First-principles data

| Compound | Case | Functional | Remark | lg(k_fwd/s⁻¹) at 200 °C | lg(k_fwd/s⁻¹) at 300 °C | lg(k_fwd/s⁻¹) at 400 °C |
|---|---|---|---|---|---|---|
| the reaction Rh(acac)(cod)* → Rh(cod)* + acac* on Rh(111) precovered with 5.1 O per nm² | 1.57 nm² cell, acac: acetylacetonate, cod: 1,5-cyclooctadiene | harmonic transition-state theory on RPBE//rev-vdW-DF2 | DFT didn't follow the whole path; may be too fast, as any rise to the separated fragments isn't counted; the reactant is unbound in this method, so this means little | 13.0 | 13.1 | 13.1 |